{"compound": "Zr4CN3", "space_group": "#221", "method": "r2SCAN meta-GGA", "Debye temperature from elastic wave velocities [K]": 695.6}
{"compound": "β-Si3N4", "system": "neutral nitrogen monovacancy (site 1 of 2), simulation box of 42 atoms", "method": "HSE06 hybrid DFT", "theoretical largest energy gap near the Fermi level [eV]": 3.123, "theoretical gap between the highest occupied and lowest unoccupied levels [eV]": 0.000, "total spin magnetic moment of the cell [Bohr magnetons]": 1, "maximum spin magnetic moment on a single atom [Bohr magnetons]": 0.111, "measured": "undoped Si3N4 (amorphous): band gap = 5.0 eV (stoichiometric)"}
{"compound": "beta-Sn3N4 (0001)", "system": "6.9 Å slab", "method": "DFT (PBE)", "E_vac − E_CBM [eV]": 5.0}
{"compound": "orthorhombic GeSe", "method": "PET-MAD-S 1.6 (machine-learned potential)", "remark": "doubtful: it includes the strain energy of another functional's geometry", "enthalpy of formation [eV atom⁻¹]": -0.2, "measured": "formation enthalpy = -50.3 kJ/mol (298.15 K, fluorine combustion calorimetry)"}
{"compound": "CdSnAs2", "space_group": "#166", "method": "rSCAN", "mean density of states in a window of roughly ±0.2 eV centred on EF [states/eV per atom]": 0.521, "Fermi velocity averaged over the Fermi surface [10⁵ m/s]": 7.685}
{"compound": "PdAuSn2 (10-10)", "space_group": "#164", "system": "7.3 Å slab", "method": "DFT (PBE)", "surface energy [J m⁻²]": 0.7}
{"compound": "NaCl", "system": "thin film exposing the (001) face, ≈14 Å thick, Na → Li substitution at the outermost Na sites", "method": "HSE06@PBE", "VBM depth below vacuum [eV]": 8.2}
{"compound": "MnNiAs2O6", "space_group": "#160", "method": "DFT-LDA", "remark": "doubtful", "hole conductivity effective mass (directional harmonic mean) [m₀]": 0.553}
{"compound": "Li2TaNbO6", "space_group": "#38", "system": "neutral oxygen monovacancy (next to 1 Li, 1 Nb and 1 Ta), 30-atom cell, chemical potentials of the pure elements", "method": "SevenNet-l3i5 (machine-learned potential)", "formation energy E_f [eV]": 5.1}
{"compound": "cooperite (PtS)", "system": "(101) surface plane, 18.3 Å slab", "method": "r2SCAN meta-GGA", "E_vac − E_CBM [eV]": 5.1}
{"compound": "Pb4S3O", "space_group": "#6", "method": "DFT (PBE)", "remark": "doubtful: it includes the strain energy of another functional's geometry", "mixing energy relative to PbO and PbS in the Pbcm structure [meV per atom]": 90.91}
{"compound": "InGaSeTe", "system": "neutral Se vacancy in a sheet, 36-atom cell, from the pure elements", "method": "DFT (PBEsol)", "formation energy E_f [eV]": 3.2}
{"compound": "NbMn2Al (110)", "space_group": "#225", "system": "6.4 Å slab", "method": "DFT (PBE)", "mean density of states in a window of roughly ±0.2 eV centred on EF [states/eV per atom]": 0.918, "degree of spin polarisation around EF [%]": -35.65, "maximum spin magnetic moment on a single atom [Bohr magnetons]": 2.501}
{"compound": "ScInN2", "space_group": "#10", "method": "r2SCAN0", "theoretical largest energy gap near the Fermi level [eV]": 3.758, "theoretical gap between the highest occupied and lowest unoccupied levels [eV]": 3.758}
{"compound": "HfTaNbC3", "space_group": "#107", "system": "molybdenum incorporated on the niobium sublattice, substituted fraction x = 1/5", "method": "DFT (PBE)", "mean density of states in a window of roughly ±0.4 eV centred on EF [states/eV per atom]": 0.319}
{"compound": "HfTiSi4 (010)", "space_group": "#38", "system": "5.4 Å slab", "method": "DFT (PBEsol)", "avg. NN distance rNN [Å]": 2.512, "distance between the top and bottom atomic planes of the slab [Å]": 3.837, "min. internuclear distance [Å]": 2.372}
{"compound": "Sn2SiGeO8", "space_group": "#44", "method": "DFT (PBEsol)", "enthalpy of formation [eV atom⁻¹]": -2.0}
{"compound": "InGaS3", "space_group": "#8", "system": "titanium incorporated on the gallium sublattice, with 25% titanium", "method": "r2SCAN meta-GGA", "total spin magnetic moment of the cell [Bohr magnetons]": 1, "maximum spin magnetic moment on a single atom [Bohr magnetons]": 0.692}
{"compound": "Ag4Br3Cl", "space_group": "#221", "method": "HSE06 hybrid DFT", "remark": "doubtful: the step to a band edge, which was taken from another method's bands, may not hold here", "theoretical energy gap [eV]": 2.0}
{"compound": "ZrSiC2 (11-20)", "space_group": "#160", "system": "9.9 Å slab", "method": "optB88-vdW", "E_vac − E_CBM [eV]": 2.8}
{"compound": "3R-CuInO2 (11-20)", "system": "5.0 Å slab", "method": "r2SCAN meta-GGA", "theoretical energy gap [eV]": 0.6}
{"compound": "Sn3ZnO4", "space_group": "#25", "system": "isolated sheet, 2-layer", "method": "PBE+D3(BJ)", "cleavage energy [J m⁻²]": 0.4}
{"compound": "P", "system": "substitutional antimony in a sheet, with 5.56% antimony", "method": "WC", "remark": "doubtful", "E_vac − E_CBM [eV]": 4.4}
{"compound": "HfTi7Si8", "space_group": "#6", "system": "neutral silicon monovacancy (site 3 of 8), simulation box of 32 atoms", "method": "r2SCAN meta-GGA", "mean density of states in a window of roughly ±0.4 eV centred on EF [states/eV per atom]": 0.488}